- Rb3AgTe2 (R-3c): HSE06 calculated smallest direct gap 2.84 eV, calculated band gap including spin-orbit coupling 2.59 eV, calculated minimum direct band gap with spin-orbit coupling 2.64 eV
- Y3MnNi8 (R3m): r2SCAN mean Bader atomic volume of yttrium 14.1 Å^3, mean Bader atomic volume of manganese 13.9 Å^3, mean Bader atomic volume of nickel 14.5 Å^3
- Sr2Ni(BO3)2 (C2/m): r²SCAN+U net magnetic moment μ 0.00 μB per atom
- Pd3PtSb2 (Cmc21), 121Sb Mössbauer parameters: r2SCAN average Mössbauer isomer shift (IS) referenced to InSb 1.36 mm/s